the reaction CHC* → CH* + C* on Rh(100)
functional: r2SCAN+rVV10//rev-vdW-DF2
remark: not checked against measurements
energy change of the surface reaction, each species adsorbed on its own: -0.97 eV